| Compound | Space group | Case | Functional | Result |
|---|---|---|---|---|
| Ge2SbGaTe5 | P3m1, no. 156 | ε_[0001] = +2.4%, uniaxial | r²SCAN | electronic density of states near the Fermi level (within about 0.2 eV) 0.292 states/eV per atom |
| InAl5N6 | Cm | +1.2% biaxial strain in the (100) plane | r²SCAN | a-axis length 11.55 Å; b lattice parameter 3.204 Å; lattice constant c 7.623 Å; volumetric mass density 4.072 g/cc; average distance from each atom to its closest neighbor 1.911 Å; distance from indium to the closest atom in its first coordination shell 2.097 Å |